DFT results

V2AlC (space group P6_3/mmc), Y diffusing by the vacancy mechanism, replacing aluminum, with an aluminum-site vacancy as its partner by r2SCAN → magnetic moment of Y at the transition state 0 μB, V_rel (saddle point) 12.5 Å³, shortest Y-V interatomic distance at the saddle point 2.66 Å, shortest Y-Al interatomic distance at the saddle point 2.89 Å
CuAl2 (space group I4/mcm), Y on Al's site by r2SCAN → μ(Y) 0 μB, relaxation volume 15.2 Å³, minimum Y-Cu distance 2.87 Å, minimum Y-Al distance 2.92 Å